crystal	system	method	remark	result
free-standing (101) slab of polar orthorhombic (Pca21) HfO2 with 8 cation layers	polarization along c, NH substituted for O on both surfaces, 1 per surface per 36 Å² cell	LDA on r2SCAN+rVV10 geometries	not checked against measurements; includes the effect of the field from its faces' net charge; it may have no barrier to the lower form; only metastable	surface excess energy per unit area, averaged over the top and bottom surfaces and referenced to the crystal and free NH3 and H2O at 0 K 2.555 J/m²; energy with respect to the bulk monoclinic (P21/c) phase and isolated NH3 and H2O molecules at 0 K 774.0 meV per cation; total-energy change per substitution of NH for O on the bare film, with uptake of NH3 and release of H2O (negative when energetically favoured) 0.792 eV
slab model of the orthorhombic Pbcn Hf0.5Zr0.5O2 (100) surface (free-standing, 6 cation layers)	indices for lattice parameters 4.9, 5.7 and 5.2 Å, cation planes alternately Hf and Zr, ε_biaxial = -3%, pristine surfaces	LDA on r2SCAN+rVV10 geometries	not checked against measurements; the film left that phase as it relaxed, and what it became depends on the search	(E_slab − N·E_bulk)/(2A), with E_bulk at the same strain as the slab 1.474 J/m²; energy difference ΔE relative to the undeformed monoclinic (P21/c) bulk crystal 619.4 meV per cation; vacuum-level difference ΔE_vac between the two sides (absolute value) 0.00 eV
a free-standing (011) film of 7 cation layers cut from non-polar orthorhombic (Pbcn) ZrO2	indexed on a 5.0 × 5.6 × 5.2 Å cell, bare	HSE06 on r2SCAN+rVV10 geometries	not checked against measurements; the Pbcn crystal isn't quite a minimum; the film left that phase as it relaxed, and what it became depends on the search	surface excess energy per unit area relative to the parent crystal, averaged over both sides 1.530 J/m²; relative energy ΔE referenced to monoclinic P21/c bulk 636.4 meV per cation; vacuum-level difference ΔE_vac between the two sides (absolute value) 0.00 eV